Computed values

CeSeF [P4/nmm], on the lattice of CeSF by vdW-DF2 → net magnetization 0.3 μ_B/atom